Computed values

## a-InGaZnO4 obtained at a quenching rate of 270 K ps⁻¹, H atom (neighbours Zn at 1.69 Å (which has 3 O), Zn at 1.72 Å (3 O), In at 2.34 Å (2 O); nearest O at 2.57 and 2.81 Å) at an O vacancy holding one H (charge -1; as H on metal; the missing O was bonded to 2 In and 2 Zn; nearest metals Zn at 1.7 Å, Zn at 1.9 Å, In at 2.7 Å, In at 2.7 Å and Ga at 3.2 Å)
HSE06 on r2SCAN geometries results
remark: such values missed their lab check, which had only other elements; a learned potential made the glass; metals trap two of the electrons, and in HSE06 such forms are almost never as stable as charge +1; includes a lasting rearrangement of the glass
²H NMR quadrupolar coupling parameter C_Q: 0.053 MHz
η_Q: 0.61

## β-Si3N4(0001) functionalized with NH2 at 6.0/nm² and NH at 6.0/nm², band of the free N-H stretch of hydrogen-bonded NH2 bonded to Hf and Si (one mode per cell) at the reacting site after the step N-HfCl3* + NH3 → N-HfCl2(NH2)* + HCl (earlier: HfCl4 binds at N-H and loses Cl as HCl), simulation cell of 1.5 nm²
rev-vdW-DF2 results
remark: not checked against measurements; the product may have lower forms
infrared intensity I_⊥ (per cell, field perpendicular to the surface plane): 10 km/mol

## Si2N2O [Cmc21], C on N's site, charge 0, spin 1/2, about C1 symmetry, nucleus: Si with 1 O at 1.62 Å and 3 N at 1.71 to 1.73 Å, 4.42 Å from the atom with the most spin
HSE06 results
remark: the isotropic part lacks core polarization
²⁹Si principal hyperfine coupling constant (smallest in magnitude): -4.68 MHz
²⁹Si principal hyperfine coupling constant (intermediate in magnitude): -4.77 MHz
²⁹Si HF tensor principal value A_ii (largest in magnitude): -6.45 MHz

## (101)-oriented α-cristobalite SiO2 with a single-silanol surface concentration of 4.9 × 10¹⁴ cm⁻², C atom (in C6H19BHfN3O2; bonded to 3 H and N; one of 6 alike) of the adsorbed product of the step B-O-H* + Hf(NMe2)4 → B-O-Hf(NMe2)3* + HNMe2 (earlier: BCl3 binds at O-H and loses Cl as HCl, then H2O replaces the grafted group's Cl with OH, releasing HCl (twice)), surface coverage 0.61 nm⁻²
r2SCAN ΔSCF on r2SCAN+rVV10 geometries results
remark: its lab check passed, but had no case like this; the product may have lower forms
binding energy E_b of the carbon 1s level with respect to the vacuum level of the surface without adsorbates (calibrated to one measured line): 290.76 eV

## wurtzite gallium mononitride, Ga-site vacancy next to F incorporated on the N sublattice (VGa–FN), charge +1, spin 1, about Cs symmetry, nucleus: N with 3 Ga at 1.92 to 1.93 Å, with the most spin, mean of 2 alike
HSE06 results
remark: the ground state is unsure
p-orbital spin population in the atom's PAW sphere: 0.530 electrons

## W(110)/a-SiO2/W(110) MIM stack with an additional O areal density of 1.8 nm⁻², IF2
r2SCAN results
remark: one small model of the interface
metal gate/oxide interface bond density for W-O bonds: 15.0 per nm²
⟨d(W-O)⟩ for bonds from the electrode to the oxide: 2.16 Å
metal gate/oxide interface bond density for W-Si bonds: 2.6 per nm²
⟨d(W-Si)⟩ for bonds from the electrode to the oxide: 2.59 Å

## B in the Σ11 (332) symmetric grain boundary with a [1-10] tilt axis in bcc Mo, 1.07 solutes per nm² of boundary
RPBE results
remark: the same calculation in r2SCAN missed its lab check
segregation energy at the most favorable segregation site, referenced to the lowest-energy bulk Mo site (negative means segregation is favorable): -2.07 eV

## (111)-oriented Si surface capped with Cl atoms, reaction GeCl2(g) + Cl* → GeCl3* (insertion in a surface bond) at a surface Si atom, simulation cell of area 1.15 nm²
RPBE//r2SCAN+rVV10 results
remark: not checked against measurements
intrinsic activation energy (adsorbed state to transition state): 2.12 eV
E_TS relative to the separated reactants: 2.26 eV
reverse barrier: 0.80 eV
overall barrier height, max(E_j − E_i) over all states i and later states j: 2.26 eV

## 3-layer stack of WSi2N4 in AbBcBbA BaAcAaB AbBcBbA stacking, registry given bottom first, anions in caps
LDA results
remark: not checked against measurements
interplanar spacing across the van der Waals gap between layers 1 and 2 from the bottom: 2.850 Å
interplanar spacing across the van der Waals gap between layers 2 and 3 from the bottom: 2.850 Å

## gaseous Mo(NtBu)(OH)2, name: (tert-butylimido)dihydroxomolybdenum
ωB97M-V//ωB97X-D3(BJ) results
remark: not checked against measurements
anion VDE: 1.14 eV

## gaseous Mo(CH3O)(OH)F4
ωB97X-D3(BJ) results
dipole moment μ: 2.95 D

## bare, unpassivated (100) MgO, C atom (bonded to 2 H, C and Zn; one of 2 alike) of intact adsorbed ZnEt2, surface coverage 0.71 nm⁻²
PBEsol ΔSCF on r2SCAN+rVV10 geometries results
remark: its lab check passed, but had no case like this
binding energy E_b of the carbon 1s level with respect to the vacuum level of the surface without adsorbates (calibrated to one measured line): 288.21 eV